DFT results

Compound & Case & Theory & Remark & ΔE_b for hole capture, q = 0 (classical, from potential energy curves along the configuration coordinate) [eV] \\
\hline
monoclinic HfO2 & H(i)-H(i) complex, overall spin moment 1 μB when the defect charge is +1, 0 μB when it is 0, metastable arrangement when it is +1 & r²SCAN & one charge is never the lowest (negative U); one vibration describes it poorly; the host also self-traps holes; from an extrapolated curve; such barriers missed their lab check, and real ones can be far lower & 0.41 \\